Simulation summary

O-precovered Ru(0001) (11.8 × 10¹⁴ O cm⁻²): H2* → 2 H*, supercell area of 1.02 nm²; rev-vdW-DF2 (remark: this method missed its lab check on clean surfaces' barriers); ETS − E(separately adsorbed products): 0.47 eV; ETS − E(gas-phase reactant): 0.19 eV
MoCl2(ads) → MoCl(ads) + Cl(ads) on Mo(110) at a C precoverage of 5.3 nm⁻², supercell area of 1.12 nm²; rev-vdW-DF2 (remark: this method missed its lab check on clean surfaces' barriers; the surface itself rearranges; the layer rearranges into a higher form than its reference, and a lower one may exist; the layer has a lower arrangement that the search missed); ETS − E(separately adsorbed products): 1.03 eV
surface reaction H2(ads) + Cl(ads) → HCl(ads) + H(ads) on Rh(111) bearing 4.0 preadsorbed Cl per nm², supercell area of 1.01 nm²; r²SCAN+rVV10//rev-vdW-DF2 (remark: the same calculation in rev-vdW-DF2 missed its lab check on clean surfaces' barriers; an adsorbed state may be short-lived; a stray imaginary mode, so a lower structure may lie near; DFT didn't follow the whole path; the slab's lower magnetic state isn't used; the top lies below the separated reactants or products); ETS − E(separately adsorbed products): -0.12 eV
the reaction HCl* → Cl* + H* on Si-terminated C54-TiSi2(111) precovered with 7.3 Cl per nm², 1.36 nm² cell; r²SCAN+rVV10//rev-vdW-DF2 (remark: the same calculation in rev-vdW-DF2 missed its lab check on clean surfaces' barriers; the surface itself rearranges; an adsorbed state may be short-lived; the layer has a lower arrangement that the search missed; counts from the reactant's rearranged layer; the top may be too high, as its layer is in a higher form than the reactant's; may include a further rebuilding of the surface); ETS − E(separately adsorbed products): 1.36 eV
reaction HF* → F* + H* on Si-terminated tetragonal MoSi2(112) precovered with 14.5 F per nm², supercell area of 1.24 nm²; optB88-vdW//rev-vdW-DF2 (remark: the same calculation in rev-vdW-DF2 missed its lab check on clean surfaces' barriers; the surface itself rearranges; the layer has a lower arrangement that the search missed; the layer rearranges into a higher form than its reference, and a lower one may exist; may include a further rebuilding of the surface); ETS − E(separately adsorbed products): 2.03 eV
reaction IrF2* + H* → IrF* + HF* on Ir(211) precovered with 3.7 N per nm², supercell area of 1.09 nm²; RPBE//rev-vdW-DF2; ETS − E(separately adsorbed products): 0.74 eV; transition-state energy relative to that on the clean surface, both referenced to the gas phase: 0.26 eV
reaction CO* → C* + O* on Si-terminated CoSi2(111) precovered with 16.1 Si per nm², supercell area of 1.12 nm²; r²SCAN+rVV10//rev-vdW-DF2 (remark: the same calculation in rev-vdW-DF2 missed its lab check on clean surfaces' barriers; the surface itself rearranges); ETS − E(separately adsorbed products): 1.69 eV
AlH(CH3)2(ads) → AlH(CH3)(ads) + CH3(ads) on NiAl(110) (Al/Ni termination, Al precoverage 12.8 nm⁻²), supercell area of 0.94 nm²; optB88-vdW//rev-vdW-DF2 (remark: the same calculation in rev-vdW-DF2 missed its lab check on clean surfaces' barriers; an adsorbed state may be short-lived; the surface itself rearranges); ETS − E(separately adsorbed products): 0.21 eV
surface reaction AlH(CH3)2(a) → AlH(CH3)(a) + CH3(a) on Al-terminated θ-CuAl2(001) in the presence of preadsorbed Cu (21.9 atoms nm⁻²), supercell area of 1.46 nm²; rev-vdW-DF2 (remark: this method missed its lab check on clean surfaces' barriers; the surface itself rearranges; a bond is so stretched that an adsorbate may be little more than its pieces; the layer rearranges into a lower form than its reference; an adsorbed state may be short-lived; the layer has a lower arrangement that the search missed; counts from the reactant's rearranged layer; the top may be too high, as its layer is in a higher form than the reactant's; the layer is metastable); ETS − E(separately adsorbed products): 0.07 eV